Calculated properties

Crystal & System & Theory & Remark & Adsorption energy before reaction (negative if bound) [eV] & Reaction energy (from the separated reactants to the product) [eV] \\
\hline
clean Si(001)-2×1 with +1.5% in-plane biaxial strain & reaction SiH2Cl2(g) → SiH2Cl* + Cl* (dissociative adsorption; the two halves go to the two atoms of one dimer) at whichever two nearby dimer atoms give the lowest path (bare Si and bare Si), in-plane supercell area 2.44 nm² & RPBE//r2SCAN+rVV10 & not checked against measurements & 0.12 & -1.59 \\